Computed values

- the gas-phase dissociative ionization e⁻ + YMeCl2 → YCl2 + CH3⁺ + 2 e⁻: ωB97M-V//ωB97X-D3(BJ) (remark: not checked against measurements) thermochemical threshold E_th(0 K) 12.70 eV